MACE-MPA-0 (machine-learned potential) run on Ti6NbMoC4 in R3m, neutral Nb-on-Ti antisite (site 2 of 2), 24-atom cell, from the pure elements finished: formation energy E_f = 0.29 eV
MACE-MPA-0+D3(BJ) (machine-learned potential) run on Zn4CdMgO6 in Pm, neutral O-site vacancy (site 4 of 6), pure-element reservoirs, 24-atom supercell finished: formation energy E_f = 3.14 eV
PBEsol run on MnPdLaGe2 in I-4m2, neutral Mn-site vacancy, pure-element reservoirs, 25-atom supercell finished: formation energy E_f = 0.46 eV
r2SCAN+rVV10 run on In5CoYb in P4/mmm, neutral Co interstitial, pure-element reservoirs, 28-atom supercell finished: formation energy E_f = 1.23 eV
r2SCAN+SOC run on PtIr7 in Fm-3m, neutral Ir-site vacancy (next to 12 Ir), supercell size: 32 atoms, chemical potential limit: Ir-rich finished: formation energy E_f = 1.85 eV
r2SCAN+D3(BJ)-ATM run on TaMgSrBaO6 in F-43m, neutral Mg antisite on the Sr site, pure-element reservoirs, 40-atom supercell finished: formation energy E_f = 2.83 eV
rMS-RPBEl run on Mg2AsPO7 in Cm, neutral O-site vacancy (site 5 of 5), pure-element reservoirs, 55-atom supercell (remark: doubtful: it includes the strain energy of another functional's geometry) finished: formation energy E_f = 1.73 eV
r2SCAN+rVV10 run on r-BN in R3m, neutral H interstitial, 64-atom cell, B-rich finished: formation energy E_f = 3.42 eV
BLYP run on Sn3Ag12Mg in P4/mmm, neutral Mg antisite on the Ag site (site 2 of 5), pure-element reservoirs, 32-atom supercell (remark: doubtful: it includes the strain energy of another functional's geometry) finished: formation energy E_f = -0.59 eV
HSE06 run on CsZnAs in P-6m2, neutral As interstitial, 36-atom cell, from the pure elements (remark: doubtful: it includes the strain energy of another functional's geometry) finished: formation energy E_f = 1.67 eV
HSE06 run on MgRa2F6 in I4/mmm, neutral F-site vacancy (2-fold site), pure-element reservoirs, 45-atom supercell (remark: doubtful: it includes the strain energy of another functional's geometry) finished: formation energy E_f = 6.78 eV
PET-OMAD-S (machine-learned potential) run on Ga3Pt4YLa2 in C222, neutral Pt-site vacancy (site 3 of 3), pure-element reservoirs, 30-atom supercell (remark: doubtful) finished: formation energy E_f = 2.01 eV